Computed values

Within PBEsol, a (1 1 0) slab of Ca2 O6 Rh1 Ru1 in C2/m (d_slab = 11.9 Å) is found to have a mean nearest-neighbour distance of 1.998 Å, a film thickness measured between the outermost atomic centers of 11.01 Å and a minimum nearest-neighbour distance of 1.814 Å.

Within r2SCAN, a (1 0 0) slab of Au2 Co1 Zn5 in I4/mmm (d_slab = 5.9 Å) is found to have a density of states N(E) averaged over approximately EF ± 0.2 eV of 0.381 states/eV per atom.

A (10-11) slab of In2 Sn7 in P-31m (d_slab = 8.5 Å) was studied in HSE06 (remark: doubtful: it includes the strain energy of another functional's geometry), where its specific surface energy equals 0.4 J/m^2.

Within SCAN+rVV10, a (11-20) slab of Cu3 Ni1 Si2 Sr2 in P3m1 (d_slab = 10.2 Å) is found to have a computed bandgap energy of 0.0 eV.

A (1 0 0) slab of C1 Ge1 Y3 in Cmcm (d_slab = 5.5 Å) was studied in HSE06 (remark: doubtful: it includes the strain energy of another functional's geometry), where its specific surface energy equals 1.3 J/m^2.

The neutral Y self-interstitial in Sc1 Se2 Y1 in P4/mmm (supercell size: 32 atoms, reference: pure elements) was studied in r2SCAN+D3(BJ)-ATM+SOC (remark: doubtful: it includes the strain energy of another functional's geometry), where its defect formation enthalpy ΔHf equals 2.8 eV.

A neutral Ga-on-Ir antisite defect in Ga2 Ir1 Zr1 in Cmcm (supercell size: 32 atoms, reference: pure elements) was studied in HSE06 (remark: doubtful: it includes the strain energy of another functional's geometry), where its defect formation enthalpy ΔHf equals 1.1 eV.

Ba2 Hf1 Se4 in I4/mmm was studied in HSE06, where its computed Eg^dir equals 1.381 eV.

The (010) surface of BeZnS2 in Pmn21 (7.2 Å film) was studied in r2SCAN, where its computed Eg^dir equals 3.586 eV.

Within MACE-MPA-0 (machine-learned potential), Pb substituting for Ga (2-fold site) in ScNiGa4 in P21/m (1 in 16) is found to have a substitution energy E_sub of 1.3 eV.

Ge at the Ga position (site 2 of 2) in B4 Ga3 P7 in I-4m2 (Ge doping level: 6.67%) was studied in LDA, where its computed largest Eg near the Fermi energy equals 0.311 eV and its computed occupied-unoccupied gap equals 0.000 eV.

Within HISS, a (10-10) slab of Cu2 Ga2 La1 Mg1 in P-3m1 (d_slab = 11.0 Å) is found to have a density of states N(E) averaged over approximately EF ± 0.2 eV of 0.470 states/eV per atom.

Within BEEF-vdW, Pb at the Cu position (site 1 of 2) in enargite-type Cu3SbS4 (on 1 of 12 sublattice sites) (remark: doubtful: it includes the strain energy of another functional's geometry) is found to have a substitution energy E_sub of 0.2 eV.

The (11-20) surface of Ru2Ni3Cu2 in R3m (6.4 Å film) was studied in MACE-MPA-0 (machine-learned potential), where its specific surface energy equals 2.1 J/m^2.

The (110) surface of CuZnBi in F-43m (6.6 Å film) was studied in PBEsol, where its E_vac − EF equals 4.4 eV.

A sheet of GaAlS3 in Cmc21 (2 layers) was studied in rVV10, where its valence band maximum below the vacuum level equals 6.7 eV.